DFT results

SrRh4Si3 [P4/mmm, no. 123], neutral Si self-interstitial (Si_{i}), 32 atoms/cell by HSE → N(E) within ~0.4 eV of EF 0.272 states/eV per atom
ZrNi4Ag [F-43m, no. 216], neutral vacancy on the Zr sublattice (VZr), 24 atoms/cell by optB86b-vdW+SOC → N(E) within ~0.4 eV of EF 1.026 states/eV per atom, net spin magnetic moment per cell 0.047 μ_B, max. atomic spin moment ms 0.005 μ_B
SrMg6Sn2 [P4/mmm, no. 123], neutral vacancy on the Sr sublattice (VSr), 36 atoms/cell by optB88-vdW → N(E) within ~0.4 eV of EF 0.358 states/eV per atom
RuCo3CuAl3 [P4mm, no. 99], neutral vacancy on the Al sublattice (VAl) (next to 9 Al, 1 Co and 4 Ru), 32 atoms/cell by SOGGA → N(E) within ~0.4 eV of EF 0.883 states/eV per atom, spin polarisation in the vicinity of the Fermi level -41.23 %, net spin magnetic moment per cell 13.3 μ_B, max. atomic spin moment ms 1.694 μ_B
CaTi2O4 [Cmcm], Ba substituting for Ti, 1 in 12 by GGA-PBEsol → N(E) within ~0.4 eV of EF 0.398 states/eV per atom
Cu2Sb-type MnAlGe [P4/nmm, no. 129], Hg replacing Al (HgAl), sublattice concentration 1/8 by r²SCAN → N(E) within ~0.4 eV of EF 0.394 states/eV per atom, spin polarisation in the vicinity of the Fermi level 14.33 %, net spin magnetic moment per cell 18.69 μ_B, max. atomic spin moment ms 2.744 μ_B
WSi5C6 [Pmm2, no. 25], neutral vacancy on the W sublattice (VW), 48 atoms/cell by BEEF-vdW → N(E) within ~0.4 eV of EF 0.185 states/eV per atom
Nb7Mo5 [Cmmm, no. 65] by r²SCAN → N(E) within ~0.4 eV of EF 0.815 states/eV per atom
eta2-AlCu, Ga replacing Cu (GaCu) (site 2 of 3), doped with 6.67% gallium by r²SCAN → N(E) within ~0.4 eV of EF 0.212 states/eV per atom
Sr4MoAlO8 [Cmmm], neutral Al interstitial, 28-atom cell by LDA → N(E) within ~0.4 eV of EF 0.178 states/eV per atom, spin polarisation in the vicinity of the Fermi level 80.75 %, net spin magnetic moment per cell 4.999 μ_B
ZrTiTe4 [P2/m, no. 10], neutral vacancy on the Te sublattice (VTe) (next to 2 Ti and 1 Zr), 24 atoms/cell by r2SCAN+D3(BJ) → N(E) within ~0.4 eV of EF 0.466 states/eV per atom
Ta3NbCo12 [P-6m2, no. 187] by r²SCAN → N(E) within ~0.4 eV of EF 0.871 states/eV per atom
La2CoPdGe2N2 [P-4m2, no. 115] by GGA-PBEsol → N(E) within ~0.4 eV of EF 0.411 states/eV per atom, LaPdGeN–LaCoGeN mixing energy (P4/nmm endmembers as reference) 18.29 meV per atom
Co2Ag3Cu3 [R-3m, no. 166], Ni replacing Cu (NiCu) (next to 6 Co and 6 Cu), doped with 8.33% nickel by r²SCAN → N(E) within ~0.4 eV of EF 0.499 states/eV per atom, spin polarisation in the vicinity of the Fermi level -46.41 %, max. atomic spin moment ms 2.050 μ_B
BaPtIn5 [P4/mmm] by HLE17 → N(E) within ~0.4 eV of EF 0.402 states/eV per atom
AgCu2Zn3 [P4/mmm, no. 123] by r2SCAN+rVV10 → N(E) within ~0.4 eV of EF 0.217 states/eV per atom
CaNiCu4 [P-6m2, no. 187] by LDA → N(E) within ~0.4 eV of EF 0.377 states/eV per atom
Ca2PdZn4Si3 [P-4m2, no. 115] by EV93 → N(E) within ~0.4 eV of EF 0.306 states/eV per atom
Co2PdSe4 [C2/m] by HISS → N(E) within ~0.4 eV of EF 0.244 states/eV per atom, Pd3Se4–Co3Se4 mixing energy (C2/m endmembers as reference) 107.6 meV per atom
SrHf2N3 [C2/m, no. 12] by r²SCAN → N(E) within ~0.4 eV of EF 0.252 states/eV per atom
PdSn5 [Fmmm, no. 69] by mBEEF → N(E) within ~0.4 eV of EF 0.420 states/eV per atom
HfTa3C2 [P-3m1, no. 164], Nb replacing Hf (NbHf), sublattice concentration 1/6 by HSE → N(E) within ~0.4 eV of EF 0.298 states/eV per atom
VCrIr6 [P-6m2, no. 187], neutral vanadium-on-Ir antisite defect (site 1 of 2), 24 atoms/cell by optB86b-vdW → N(E) within ~0.4 eV of EF 0.745 states/eV per atom
HfTi2TaN4 [P3m1, no. 156], Zr replacing Ta (ZrTa) (site 1 of 2), doped with 25% zirconium by r2SCAN+D3(BJ) → N(E) within ~0.4 eV of EF 0.348 states/eV per atom
LaFe4Al8 [C2/m, no. 12], Ga replacing Al (GaAl) (10-fold site), sublattice concentration 1/16 by HLE17 → N(E) within ~0.4 eV of EF 0.575 states/eV per atom, spin polarisation in the vicinity of the Fermi level -42.49 %, net spin magnetic moment per cell 15.49 μ_B, max. atomic spin moment ms 2.253 μ_B
Ru7Rh5 [P-6m2, no. 187], Au replacing Rh (AuRh) (next to 9 Rh and 3 Ru), doped with 20% gold by GGA-PBEsol → N(E) within ~0.4 eV of EF 1.004 states/eV per atom
YScPt2 [Fm-3m, no. 225], Mn replacing Sc (MnSc), sublattice concentration 1/8 by HSE → N(E) within ~0.4 eV of EF 0.442 states/eV per atom, spin polarisation in the vicinity of the Fermi level -0.76 %, net spin magnetic moment per cell 4.818 μ_B, max. atomic spin moment ms 4.694 μ_B
Ta2V2GeSi [P4mm], Sb substituting for Ge, 1 in 4 by LDA → N(E) within ~0.4 eV of EF 0.640 states/eV per atom
RuCoAl2 [Pmm2], neutral C interstitial, 24-atom cell by OFR2 → N(E) within ~0.4 eV of EF 0.418 states/eV per atom
Y4HfN5 [I4/m, no. 87], B replacing N (BN) (next to 2 Hf and 4 Y), sublattice concentration 1/15 by HSE → N(E) within ~0.4 eV of EF 0.086 states/eV per atom
Ru2B3 [P63/mmc], Y substituting for Ru, 6.25% Y by GGA-PBEsol → N(E) within ~0.4 eV of EF 0.254 states/eV per atom
L12 MnPt3 by LDA → N(E) within ~0.4 eV of EF 0.933 states/eV per atom, spin polarisation in the vicinity of the Fermi level 36.52 %, max. atomic spin moment ms 3.658 μ_B [observed: ordered moment = 3.64 μB (Cu3Au type, for Mn, ordered state)]